crystal	symmetry	case	functional	calculated E<sub>g</sub> [eV]	experiment
Zr2TiO6	P-1	-	HSE06 hybrid DFT	4.62	-
CoZnO<sub>2</sub>	P-4m2	-	r2SCAN+U	1.17	-
tP4-B<sub>2</sub>CO	-	-	HSE06 hybrid DFT	2.86	-
antifluorite Rb2Te	Fm-3m	-	HSE06 hybrid DFT	2.71	Rb2Te (phase not stated): band gap = 3.3 eV
Bi<sub>2</sub>PbAg<sub>2</sub>Ba<sub>2</sub>Te<sub>4</sub>	R-3m	-	r2SCANh	0.17	-
Ga<sub>2</sub>MgGeO<sub>6</sub>	R3	-	r2SCAN meta-GGA	3.90	-
WTiN<sub>2</sub>	P-6m2	-	r2SCAN meta-GGA	0.00	-
AuAgS	P2<sub>1</sub>/m	-	r2SCAN+rVV10	0.42	-
ZrAl<sub>2</sub>O<sub>5</sub>	Pmmn	-	HSE06 hybrid DFT	5.26	-
NbAgSrO<sub>4</sub>	Pmc2<sub>1</sub>	-	r2SCAN meta-GGA	1.73	-
Bi2O3	Cmcm	-	DD-r2SCANH with spin-orbit coupling	1.37	Bi2O3 (α): band gap = 2.85 eV (indirect)
Co<sub>2</sub>BaO<sub>4</sub>	I4<sub>1</sub>/a	-	r2SCAN meta-GGA	0.56	-
Nb2VS4	Pbcm	-	r2SCAN+rVV10	0.00	-
SrMnFe3O7	C2	-	HSE06 hybrid DFT	2.95	-
Zr2VBi	I4/mcm	-	r2SCAN meta-GGA	0.00	-
Bi<sub>2</sub>Se<sub>3</sub>	R-3c	-	G0W0 with spin-orbit coupling	0.64	Bi2Se3 (phase not stated): band gap = 0.3 eV (direct)
CsBeSO<sub>4</sub>F	P2<sub>1</sub>3	-	HSEsol	8.26	-
Cu<sub>3</sub>BiO<sub>4</sub>	P2/m	-	r2SCAN+rVV10	0.22	-
Co<sub>4</sub>Mn<sub>2</sub>B<sub>3</sub>	Pmma	-	r2SCAN meta-GGA	0.00	-
Si3As2S3	C2	-	r2SCAN+rVV10	2.01	-
AcSbS<sub>3</sub>	Pnma	non-spin-polarized	r2SCAN+rVV10	1.09	-
FeRbO<sub>2</sub>	P4<sub>2</sub>/mnm	-	r2SCAN+U	2.51	-
Mo<sub>2</sub>Ta<sub>2</sub>O<sub>11</sub>	R-3m	-	HSE06 hybrid DFT	4.06	-
VAsO<sub>5</sub>	P1	-	DD-r2SCANH with spin-orbit coupling	5.78	-
CdNa<sub>4</sub>OF<sub>4</sub>	P4<sub>2</sub>/m	-	GW (G₀W₀@HSE06)	4.99	-
Li7O3	R-3m	-	r2SCAN meta-GGA	0.00	-
In<sub>3</sub>Ti<sub>4</sub>B<sub>2</sub>	P-6m2	-	r2SCAN meta-GGA	0.00	-
CrMo<sub>2</sub>V	Fm-3m	-	r2SCAN meta-GGA	0.00	-
Zr<sub>2</sub>HfC	Fddd	-	r2SCAN meta-GGA	0.00	-
Mn<sub>2</sub>VLa	P-3m1	-	r2SCAN meta-GGA	0.00	-
Zr<sub>4</sub>C<sub>3</sub>	P4<sub>1</sub>22	-	r2SCAN meta-GGA	0.00	-
InAlB<sub>2</sub>O<sub>6</sub>	C2	-	evGW0	5.63	-